DFT results

MACE-MPA-0 (machine-learned potential) gives rhombohedral LaAgSe2 (R-3m) a minimum optical phonon frequency ω_min at the Γ point (imaginary modes negative) of 32.27 cm^-1. r2SCAN gives CePdAs2 (P4/nmm) a minimum optical phonon frequency ω_min at the Γ point (imaginary modes negative) of 54.77 cm^-1. PET-OMat-S (machine-learned potential) predicts that rhombohedral ZnSnEu3Te5 (R3m) has a minimum optical phonon frequency ω_min at the Γ point (imaginary modes negative) of 14.84 cm^-1. MACE-MPA-0 (machine-learned potential) predicts that trigonal CrHfCN (P3m1) (remark: not the ground state) has a minimum optical phonon frequency ω_min at the Γ point (imaginary modes negative) of 48.26 cm^-1. LDA gives KIrSe2 (R-3m) a minimum optical phonon frequency ω_min at the Γ point (imaginary modes negative) of 108.9 cm^-1. PET-OMat-S (machine-learned potential) predicts that Ru4Co4Si3Ge (Pm) has a minimum optical phonon frequency ω_min at the Γ point (imaginary modes negative) of 95.20 cm^-1. PET-OMAD-S (machine-learned potential) gives tetragonal Ru2BaSiP (I4mm) a minimum optical phonon frequency ω_min at the Γ point (imaginary modes negative) of 95.95 cm^-1. PET-MAD-S 1.6 (machine-learned potential) predicts that cubic ReRa2AgO6 (Fm-3m) has a minimum optical phonon frequency ω_min at the Γ point (imaginary modes negative) of -84.10 cm^-1. rVV10 predicts that rhombohedral Sc4SeS2 (R-3m) has a minimum optical phonon frequency ω_min at the Γ point (imaginary modes negative) of 85.93 cm^-1. PET-MAD-S 1.6 (machine-learned potential) predicts that trigonal VZr3C2P2 (P-3m1) has a minimum optical phonon frequency ω_min at the Γ point (imaginary modes negative) of 66.50 cm^-1. PET-OMat-S (machine-learned potential) gives trigonal Ga2CdAu2La (P-3m1) a minimum optical phonon frequency ω_min at the Γ point (imaginary modes negative) of 31.07 cm^-1. HSE06+D3 gives Xe (P63/mmc) (at 3 GPa) a minimum optical phonon frequency ω_min at the Γ point (imaginary modes negative) of 34.41 cm^-1. PET-OMat-S (machine-learned potential) gives Sc3InN2 (P63/mmc) a minimum optical phonon frequency ω_min at the Γ point (imaginary modes negative) of 51.88 cm^-1. MACE-MPA-0 (machine-learned potential) gives cubic CoFeReGe (F-43m) a minimum optical phonon frequency ω_min at the Γ point (imaginary modes negative) of 81.16 cm^-1. PET-MAD-S 1.6+D3(BJ) (machine-learned potential) predicts that tetragonal InK3F6 (I4/m) has a minimum optical phonon frequency ω_min at the Γ point (imaginary modes negative) of -71.82 cm^-1. MACE-MPA-0 (machine-learned potential) gives orthorhombic AlIn5As3Sb3 (Amm2) a minimum optical phonon frequency ω_min at the Γ point (imaginary modes negative) of 16.63 cm^-1. vdW-DF-cx gives monoclinic CdSn2O2I2 (C2/m) a minimum optical phonon frequency ω_min at the Γ point (imaginary modes negative) of 53.99 cm^-1. PBEsol predicts that HfZrAg (P4/nmm) has a minimum optical phonon frequency ω_min at the Γ point (imaginary modes negative) of 67.76 cm^-1. PET-OMat-S (machine-learned potential) predicts that NbWAgCu (Pmm2) has a minimum optical phonon frequency ω_min at the Γ point (imaginary modes negative) of -74.36 cm^-1. HSEsol gives tetragonal Co3NbV2 (P4/mmm) (remark: doubtful: it relaxed to a cell whose proportions differ from the given one's by over 8%) a minimum optical phonon frequency ω_min at the Γ point (imaginary modes negative) of 137.8 cm^-1. PBEsol gives orthorhombic BeCd3S2Te2 (Pmm2) a minimum optical phonon frequency ω_min at the Γ point (imaginary modes negative) of 29.02 cm^-1. PBEsol gives Mn2Ti2CSi2 (I4/mmm) a minimum optical phonon frequency ω_min at the Γ point (imaginary modes negative) of 146.2 cm^-1. rigid-ion Morse (force field) gives orthorhombic ZnCaO2 (Pmmn) a minimum optical phonon frequency ω_min at the Γ point (imaginary modes negative) of -142.9 cm^-1. MACE-MPA-0 (machine-learned potential) predicts that SrPtPb6 (P4/mmm) has a minimum optical phonon frequency ω_min at the Γ point (imaginary modes negative) of 19.26 cm^-1. SevenNet-0 (machine-learned potential) gives monoclinic SnAgNi4 (C2/m) a minimum optical phonon frequency ω_min at the Γ point (imaginary modes negative) of 70.60 cm^-1. rVV10 gives monoclinic C4H12CuN2O6 (C2/c) a minimum optical phonon frequency ω_min at the Γ point (imaginary modes negative) of 50.63 cm^-1. SevenNet-0 (machine-learned potential) gives monoclinic FeVTa4 (C2/m) a minimum optical phonon frequency ω_min at the Γ point (imaginary modes negative) of 71.40 cm^-1. PBEsol gives Hf4GaGeC2 (P-6m2) a minimum optical phonon frequency ω_min at the Γ point (imaginary modes negative) of 56.30 cm^-1. PET-OMAD-S (machine-learned potential) gives trigonal Cu2CaSrAs2 (P-3m1) a minimum optical phonon frequency ω_min at the Γ point (imaginary modes negative) of 81.30 cm^-1. MACE-MPA-0 (machine-learned potential) predicts that NaAg2InCl6 (R3) has a minimum optical phonon frequency ω_min at the Γ point (imaginary modes negative) of 29.44 cm^-1. PBEsol predicts that tetragonal Mn2CoMgB (P4/mmm) has a minimum optical phonon frequency ω_min at the Γ point (imaginary modes negative) of 64.96 cm^-1. PBEsol predicts that tetragonal VTaSi (P4/nmm) has a minimum optical phonon frequency ω_min at the Γ point (imaginary modes negative) of 106.8 cm^-1.